DFT results

Task: estimate the DFT (r2SCAN) result for AuF4 [Fdd2, orthorhombic].
Answer: mean Bader basin volume (Au) 13.3 Å³ and mean Bader basin volume (F) 14.0 Å³